DFT results

According to B3LYP, CeOS (F-43m, #216) has a computed band gap of 2.51 eV.

According to GFN1-xTB (tight binding), GeSi2N4 (Pm, #6) (+0.75% biaxial strain parallel to (100)) has a computed smallest direct gap of 4.100 eV.

According to PET-OMat-S (machine-learned potential), InGaAs2 (P3m1) (-3% biaxial strain in the (10-10) plane) has a strain energy of 16.26 meV/atom and a mean biaxial stress (tension positive) of -3.398 GPa.

At the LDA level, Ru2NiSi6 (Immm, #71) shows a computed band gap of 0.00 eV.

According to SevenNet-0+D3(BJ) (machine-learned potential), BiSbSeTe2 (P21/m, #11) (+2.4% biaxial strain in (010), no Poisson relaxation) (remark: without LO-TO splitting) has a top zone-centre optical mode of 168 cm⁻¹.

At the LAK level, SrCaAsI (Pmm2, #25) (+0.5% biaxial strain parallel to (001)) shows an average volume per atom of 45.4 Å3/atom.

According to PBEsol, PbSi2 (P3m1, #156) has an average DOS within approximately ±0.2 eV of the Fermi level of 0.114 states/eV per atom, a shear modulus (VRH average) of 32.06 GPa, a Young's modulus E in the Hill approximation of 81.01 GPa, a C11 of 102.3 GPa, a C12 of 36.96 GPa and a C13 of 30.05 GPa.

At the MACE-MPA-0 (machine-learned potential) level, Ga2AlBAs4 (Pm, #6) shows an average volume per atom of 21.2 Å3/atom.

At the r²SCAN level, B2NAs (C2/m, #12) (-2% biaxial strain parallel to (001)) (remark: doubtful) shows an average DOS within approximately ±0.2 eV of the Fermi level of 0.110 states/eV per atom.

According to GLLB-SC, ordered MoSe0.5Te1.5 (P3m1, #156) (+1.6% strain along [0001], no Poisson relaxation) has a computed band gap of 1.08 eV.

At the HSE06@PBE level, HfWO5 (I4mm, #107) (at 12 GPa) shows a computed smallest direct gap of 3.604 eV.

At the PBEsol level, ordered Ga0.5Al0.5Bi (P3m1, #156) (+3% biaxial strain parallel to (0001)) shows a relative change in the (0001) interplanar spacing of -1.419 %.